Simulation summary

Within HSE06, MgRuO4 [I41/a] is found to have a net magnetization of 0.3 Bohr magnetons per atom.

Within PBEsol, rutile VO2 (001) [P42/mnm] (thickness t = 4.2 Å) is found to have a net magnetization of 0.1 Bohr magnetons per atom.

A film, in (100) orientation, of Ni2AuZn (thickness t ≈ 8 Å (ordered-cell indices), Pt substitution at the outermost Au sites) was studied in r2SCAN, where its net magnetization equals 0.3 Bohr magnetons per atom.

Within r2SCAN, Fe3Ir [R-3m] is found to have a net magnetization of 2.3 Bohr magnetons per atom.

Co2BiO6 (11-20) [P-31m] (thickness t = 9.7 Å) was studied in LDA, where its net magnetization equals 0.3 Bohr magnetons per atom.

Within rSCAN, MnZn [Pm-3m] is found to have a net magnetization of 1.9 Bohr magnetons per atom.

Within HISS, NbFeIrAl [F-43m] (remark: doubtful: the run may have ended in a false, metastable or unconverged electronic or spin state) is found to have a net magnetization of 0.2 Bohr magnetons per atom.

Within PBEsol, a film, in (111) orientation, of DyAl3 (t ≈ 7 Å, outermost Dy atoms replaced with La) (remark: doubtful) is found to have a net magnetization of 0.4 Bohr magnetons per atom.

Within rVV10, UAu2 (10-10) [P6/mmm] (thickness t = 4.1 Å) (remark: not the ground state) is found to have a net magnetization of 1.2 Bohr magnetons per atom.

Within BEEF-vdW, CoO [P63mc] (remark: not the ground state) is found to have a net magnetization of 0.6 Bohr magnetons per atom.

Hf2VTe6 [C2/m] was studied in LDA, where its net magnetization equals 0.2 Bohr magnetons per atom.

Within HSE06+D3(BJ), KOsOCl4 [C2/m] (remark: doubtful) is found to have a net magnetization of 0.1 Bohr magnetons per atom.

Within r²SCAN+rVV10, WCoPt2 [I4/mmm] is found to have a net magnetization of 0.3 Bohr magnetons per atom.

Within r2SCAN, BaCaCoWO6 [F-43m] is found to have a net magnetization of 0.3 Bohr magnetons per atom.

Within r2SCAN, NiTa2O6 [P42/mnm] is found to have a net magnetization of 0.2 Bohr magnetons per atom.

Within r2SCAN, Cs2NiBr5 [I4mm] is found to have a net magnetization of 0.1 Bohr magnetons per atom.

Within PBEsol, Ti4Fe3Pd [P4/mmm] is found to have a net magnetization of 0.1 Bohr magnetons per atom.

A (110) film of Cs2LiFeCl6 (about 14 Å thick) was studied in HSE06 (remark: not the ground state), where its net magnetization equals 0.5 Bohr magnetons per atom.

Within HSE06, the (110) surface of NaMnSi2O6 [C2/c] (12.6 Å film) is found to have a net magnetization of 0.4 Bohr magnetons per atom.

Within r2SCAN, orthorhombic MnCoGe (010) (thickness t = 3.7 Å) is found to have a net magnetization of 1.9 Bohr magnetons per atom.

The (001) surface of NdSF [P4/nmm] (6.8 Å film) was studied in HSE06, where its net magnetization equals 1.0 Bohr magnetons per atom.

LaCoSb2 (100) [P4/nmm] (thickness t = 6.5 Å) was studied in PBEsol, where its net magnetization equals 0.0 Bohr magnetons per atom.

The (11-20) surface of BaFeTeO6 [P312] (7.6 Å film) was studied in HLE16, where its net magnetization equals 0.4 Bohr magnetons per atom.

Within SOGGA11, Co2NiPd11Sb2 [I4/mmm] is found to have a net magnetization of 0.4 Bohr magnetons per atom.